DFT results

compound & space group & system & functional & remark & result \\
\hline
L12 Ni3Ge & Pm-3m & at 12 GPa & PBEsol & doubtful & D(E) averaged from about 0.2 eV below to about 0.2 eV above EF 0.451 states/eV per atom \\
HfTiB2 & P4/mmm & - & PBEsol & - & D(E) averaged from about 0.2 eV below to about 0.2 eV above EF 0.570 states/eV per atom; Fermi velocity averaged over the Fermi surface 6.154 10⁵ m/s; Hill shear modulus 89.64 GPa; Young's modulus (Voigt–Reuss–Hill average) 230.3 GPa; elastic stiffness coefficient c11 291.8 GPa; elastic stiffness coefficient c12 185.6 GPa \\